DFT results

We ran r²SCAN on PtNi5 [P-6m2, no. 187] (keeping the CoNi5 lattice) and found that its nearest-neighbor distance averaged over all atoms is 2.405 Å and its average Pt-site bond length (12 nearest neighbors) is 2.538 Å.

We ran r²SCAN on Ti2CuAl3 [R-3m] (+2.25% biaxial strain in the (11-20) plane, other dimensions held) and found that its nearest-neighbor distance averaged over all atoms is 2.657 Å, its minimum first-shell coordination distance d_min of Al is 2.512 Å and its longest Al–neighbour distance in the first coordination sphere is 2.619 Å.

We ran r²SCAN on RbScTe2 [R-3m] (+1% uniaxial strain along [1-100], other dimensions held) and found that its nearest-neighbor distance averaged over all atoms is 3.138 Å, its minimum first-shell coordination distance d_min of Te is 2.974 Å and its longest Te–neighbour distance in the first coordination sphere is 2.988 Å.

We ran r²SCAN on Sn7C [Pmm2, no. 25] (+1.5% [001] uniaxial strain, lateral dimensions fixed) and found that its nearest-neighbor distance averaged over all atoms is 2.540 Å, its minimum first-shell coordination distance d_min of C is 2.240 Å and its longest C–neighbour distance in the first coordination sphere is 2.437 Å.

When CaYGe2 [Amm2, no. 38] (keeping the CaYSi2 lattice) is calculated with r²SCAN, the nearest-neighbor distance averaged over all atoms is 2.773 Å and the average Ge-site bond length (2 nearest neighbors) is 2.575 Å.

We ran r²SCAN on rhombohedral potassium niobium oxide [R3m, no. 160] ((10-10) biaxial strain, ε∥ = +1%, ε⊥ = 0) and found that its nearest-neighbor distance averaged over all atoms is 2.063 Å, its minimum first-shell coordination distance d_min of O is 1.885 Å and its longest O–neighbour distance in the first coordination sphere is 2.184 Å.

We ran r²SCAN on Ti3Cu [Fm-3m, no. 225] (keeping the Ti3Ir lattice) (remark: doubtful: the cells may be in different spin or electronic states, so their differences needn't come from the stated change) and found that its nearest-neighbor distance averaged over all atoms is 2.712 Å and its average Cu-site bond length (8 nearest neighbors) is 2.712 Å.

When ordered Cd0.2Zn0.8Se [R3m, no. 160] (keeping the CdZn4S5 lattice) is calculated with r²SCAN, the nearest-neighbor distance averaged over all atoms is 2.356 Å and the average Se-site bond length (4 nearest neighbors) is 2.379 Å.

We ran GGA-PBEsol on wurtzite InN [P63mc] (+4.5% shear strain between [1-100] and [0001]) and found that its nearest-neighbor distance averaged over all atoms is 2.154 Å, its minimum first-shell coordination distance d_min of N is 2.153 Å and its longest N–neighbour distance in the first coordination sphere is 2.167 Å.

We ran r²SCAN on HfPdAl2 [P4/mmm, no. 123] (keeping the HfPdGa2 lattice) and found that its nearest-neighbor distance averaged over all atoms is 2.848 Å and its average Al-site bond length (12 nearest neighbors) is 2.852 Å.

We ran r²SCAN on LaFe2C2 [I4/mmm, no. 139] ((001) biaxial strain, ε∥ = +4.5%, ε⊥ = 0) and found that its nearest-neighbor distance averaged over all atoms is 2.188 Å, its minimum first-shell coordination distance d_min of C is 1.950 Å and its longest C–neighbour distance in the first coordination sphere is 1.950 Å.

We ran r²SCAN on β-silicon nitride ((0001) biaxial strain, ε∥ = +1.5%, ε⊥ = 0) and found that its nearest-neighbor distance averaged over all atoms is 1.748 Å, its minimum first-shell coordination distance d_min of N is 1.748 Å and its longest N–neighbour distance in the first coordination sphere is 1.755 Å.